First-principles data

At the DFT-PBEsol level, the ZnLiNaO<sub>2</sub> (100) surface (C2/m) (slab thickness = 5.3 Å) shows an E<sub>surf</sub> of 0.48 J/m2.
At the DFT-PBEsol level, the Fe<sub>2</sub>Ti<sub>4</sub>As<sub>3</sub> (010) surface (Amm2) (slab thickness = 16.6 Å) shows an E<sub>surf</sub> of 2.28 J/m2.
At the HSE03 level, the (110) surface of Pd2AuZn (Fm-3m) (11.0 Å film) (remark: doubtful: it includes the strain energy of another functional's geometry) shows an E<sub>surf</sub> of 1.13 J/m2.
According to DFT-HSE06, the (100) surface of La3Pt3Ni (Imm2) (8.1 Å film) (remark: doubtful: it includes the strain energy of another functional's geometry) has an E<sub>surf</sub> of 1.05 J/m2.
According to r2SCAN+SOC, the SnRu<sub>6</sub>Hf<sub>5</sub> (001) surface (Immm) (slab thickness = 6.8 Å) (remark: doubtful: it includes the strain energy of another functional's geometry) has an E<sub>surf</sub> of 2.77 J/m2.
At the MS2 level, the ZnCsI<sub>3</sub> (110) surface (C2/m) (slab thickness = 8.2 Å) (remark: doubtful: it includes the strain energy of another functional's geometry) shows an E<sub>surf</sub> of 0.08 J/m2.
At the DFT-r2SCAN level, the NiVGe (001) surface (P2<sub>1</sub>/m) (slab thickness = 13.4 Å) shows an E<sub>surf</sub> of 2.59 J/m2.
At the DFT-r2SCAN level, the TaNa<sub>2</sub>CsS<sub>4</sub> (100) surface (I-42m) (slab thickness = 3.6 Å) shows an E<sub>surf</sub> of 0.28 J/m2.
At the PET-MAD-S 1.6 (machine-learned potential) level, the (11-20) surface of Ag3Cu2Al3 (P3m1) (4.3 Å film) shows an E<sub>surf</sub> of 1.19 J/m2.
According to DFT (LDA), the Rh<sub>3</sub>Ir<sub>7</sub> (010) surface (C2/m) (slab thickness = 7.6 Å) (remark: doubtful: it includes the strain energy of another functional's geometry) has an E<sub>surf</sub> of 3.82 J/m2.
According to DFT-PBEsol, the Co<sub>2</sub>Mn (010) surface (Cmcm) (slab thickness = 12.7 Å) has an E<sub>surf</sub> of 3.45 J/m2.
At the DFT-PBEsol level, the Sn<sub>3</sub>GaPt<sub>2</sub>Ca<sub>2</sub> (010) surface (Cm) (slab thickness = 4.4 Å) shows an E<sub>surf</sub> of 0.99 J/m2.